formula, case, functional, local magnetic moment of the Ti solute from Hirshfeld analysis [μB]
Ti substitution for Co at the Σ11 (113)[1-10] symmetric tilt GB in fluorite CoSi2, "most favorable segregation site, 1 solute per 0.94 nm²", r²SCAN, 0.00